First-principles data

With MACE-MPA-0 (machine-learned potential), we obtain for ordered Hf₀.₅Zr₀.₅Se₂ (I4̄m2) (at 4.5 GPa) a min. optical phonon freq. at Γ (imag. as negative) of 31.82 cm-1. With PBEsol, we obtain for PbGeSeTe (P4/mmm) a min. optical phonon freq. at Γ (imag. as negative) of -126.3 cm-1. Calculations on ordered Ga₀.₅Al₀.₅As₀.₅Sb₀.₅ (R3m) with PET-OMat-S (machine-learned potential) yield a min. optical phonon freq. at Γ (imag. as negative) of 51.45 cm-1. Calculations on Ni₂Pt₃MnFe₂ (Cmmm) with SevenNet-0 (machine-learned potential) yield a min. optical phonon freq. at Γ (imag. as negative) of 40.45 cm-1. With rev-vdW-DF2, we obtain for C (R3̄m) a min. optical phonon freq. at Γ (imag. as negative) of 18.10 cm-1. With PBE+D3(BJ), we obtain for Zr₃S₂Se₄ (C2/m) (with the lattice vectors of Sn₃S₂Se₄) a min. optical phonon freq. at Γ (imag. as negative) of 60.65 cm-1. Calculations on ordered Hf₀.₄Zr₀.₆O₂ (C2/m) with SevenNet-l3i5 (machine-learned potential) yield a min. optical phonon freq. at Γ (imag. as negative) of 71.27 cm-1. Calculations on ordered Hf₀.₅Ti₀.₅O₂ (Pc) ((001) biaxial strain, ε = -1.6%) with PET-OMat-S (machine-learned potential) yield a min. optical phonon freq. at Γ (imag. as negative) of 119.0 cm-1. With GFN1-xTB (tight binding), we obtain for Al4P2AsSb (P-42m) a min. optical phonon freq. at Γ (imag. as negative) of 51.26 cm-1. Calculations on InAlNSb (P3m1) with PBEsol yield a min. optical phonon freq. at Γ (imag. as negative) of 60.54 cm-1. Calculations on Ta₂O₅ (Cmmm) with PBE (remark: doubtful) yield a min. optical phonon freq. at Γ (imag. as negative) of -27.36 cm-1. Calculations on ordered Sn₀.₅Si₀.₅C (P4̄m2) (with the lattice vectors of GeSiC₂) with MACE-MPA-0 (machine-learned potential) yield a min. optical phonon freq. at Γ (imag. as negative) of 200.3 cm-1. Calculations on KCuTeN2 (P-4m2) with PET-OMat-S (machine-learned potential) yield a min. optical phonon freq. at Γ (imag. as negative) of -223.6 cm-1. With MACE-MPA-0 (machine-learned potential), we obtain for ordered Ba₀.₅Sr₀.₅ZrO₃ (I4̄2m) a min. optical phonon freq. at Γ (imag. as negative) of -61.24 cm-1. Calculations on NiAs-type BiNi (ε_[0001] = +2%, uniaxial) with PET-OMAD-S (machine-learned potential) yield a min. optical phonon freq. at Γ (imag. as negative) of 95.12 cm-1. Calculations on Al₃La₃N₂O₆ (Cm) with MACE-MPA-0 (machine-learned potential) yield a min. optical phonon freq. at Γ (imag. as negative) of -92.04 cm-1. Calculations on zinc-blende HfC (ε_[111] = -1.2%, uniaxial) with PBEsol yield a min. optical phonon freq. at Γ (imag. as negative) of 559.7 cm-1. Calculations on rock-salt TiN (Fm-3m) (+0.5% uniaxial strain along [001]) with PET-OMat-S (machine-learned potential) yield a min. optical phonon freq. at Γ (imag. as negative) of 472.4 cm-1. Calculations on Ru₂ScKO₆ (Amm2) with MACE-MPA-0 (machine-learned potential) yield a min. optical phonon freq. at Γ (imag. as negative) of -45.85 cm-1. With PET-OMAD-S (machine-learned potential), we obtain for ZrSi₂ (I4/mmm) a min. optical phonon freq. at Γ (imag. as negative) of 183.2 cm-1. With PBE, we obtain for zinc-blende GaN (ε = +2.25% along [001], all other strain components zero) a min. optical phonon freq. at Γ (imag. as negative) of 494.2 cm-1, an average high-frequency dielectric constant of 6.337 and a directionally averaged long-wavelength refractive index of 2.517. In experiments on unstrained GaN (zinc blende, F-43m), the electronic permittivity is 5.35 (single crystal, 300 K). In experiments on unstrained GaN (zincblende, F-43m), the refractive index is 2.5 (at 413 nm). Calculations on rhombohedral Bi2Se3 (R-3m) (+2% biaxial strain in the (0001) plane) with PET-OMat-S+D3(BJ) (machine-learned potential) yield a min. optical phonon freq. at Γ (imag. as negative) of 41.38 cm-1. Calculations on Cu6SnGa (Pmm2) with PET-MAD-S 1.6 (machine-learned potential) yield a min. optical phonon freq. at Γ (imag. as negative) of 99.45 cm-1. Calculations on ordered YSc₂.₅Ga₀.₅N₄ (P4/mmm) with PET-OMat-S (machine-learned potential) yield a min. optical phonon freq. at Γ (imag. as negative) of -149.3 cm-1. Calculations on CoNi₃B₄ (Pm) with PET-OMat-S (machine-learned potential) yield a min. optical phonon freq. at Γ (imag. as negative) of 177.8 cm-1. Calculations on Hf₂AgInO₆ (I4̄2m) with SevenNet-0 (machine-learned potential) yield a min. optical phonon freq. at Γ (imag. as negative) of -185.3 cm-1. With MACE-MPA-0 (machine-learned potential), we obtain for ordered TlCl₀.₅I₀.₅ (R3̄m) a min. optical phonon freq. at Γ (imag. as negative) of 26.30 cm-1. With PET-MAD-S 1.6 (machine-learned potential), we obtain for Zn2GeGa5 (P3m1) a min. optical phonon freq. at Γ (imag. as negative) of 21.86 cm-1. With PBE, we obtain for TaCrO₄ (Cmmm) ((001) biaxial strain, ε = -3%) a min. optical phonon freq. at Γ (imag. as negative) of -42.56 cm-1. With PET-OMat-S (machine-learned potential), we obtain for V2C (Fd-3m) a min. optical phonon freq. at Γ (imag. as negative) of 187.1 cm-1. With revPBE+D3, we obtain for CaSr₂O₃ (P3̄m1) a min. optical phonon freq. at Γ (imag. as negative) of 100.8 cm-1. With PBEsol, we obtain for Al4P3As (Amm2) (+1.2% uniaxial strain along [010]) a min. optical phonon freq. at Γ (imag. as negative) of 83.18 cm-1.